Computed values

Crystal	Theory	Vibrational free energy F_vib at T = 50 K [meV/atom]	Vibrational free energy F_vib at T = 100 K [meV/atom]	Vibrational free energy F_vib at T = 200 K [meV/atom]	Vibrational free energy F_vib at T = 298 K [meV/atom]	Vibrational free energy F_vib at T = 600 K [meV/atom]	Vibrational free energy F_vib at T = 1000 K [meV/atom]
β-Zn3As2O6	r2SCAN	62	60	47	27	-72	-258